compound  space group  theory  intrinsic carrier density at 900 K [cm^-3]
BaCu$_2$GeSeS$_3$  P1  HSE06 with spin–orbit coupling  1.9e+15